Computed values

beta-CaAlF₅ by r2SCAN → electron m* (∥ c) 0.57 mₑ, electron effective mass m_e* along the b direction 0.58 mₑ, conduction-band effective mass along the bc-plane normal 0.59 mₑ
Mg₂CoRuAs₂ (Ibam, orthorhombic) by r2SCAN → electronic density of states at the Fermi level N(E_F) 0.54 per eV per atom